## diffusion of the interstitial B along the coincidence interface of tetragonal MoSi2(110) with Si-terminated 3C-SiC(111), 4:9 lattice match, 0.1° rotation, strains of -2% and -2.3% in SiC
PBEsol results
remark: the same calculation in r2SCAN missed its lab check; an idealized interface
segregation energy referenced to the identical defect in bulk MoSi2 (negative values favor segregation): -1.39 eV